1. AlF6Rb2 [P-3m1], at 15 GPa: DFT (PBEsol) bulk modulus 102 GPa
2. GeNbO4 [I-4], keeping the VGeO4 lattice: r2SCAN meta-GGA mean distance to the nearest neighbour 1.806 Å
3. Fr2AsOF5 [I4mm], -2.4% uniaxial strain along [110]: HISS mean electron mass 0.55 electron masses
4. O3U [P6/mmm]: r2SCAN+rVV10 hole mass (harmonic mean over directions) 0.800 m_e